Computed values

r2SCAN+rVV10 gives Br/NiSi(010) (coverage 14.2 atoms nm⁻², clean starting surface, Pnma cell with b shortest) (1.13 nm² surface cell) (remark: a rebuilt layer, which a real surface needn't reach; the starting surface has a lower form) a back bonds broken per computational cell of 15.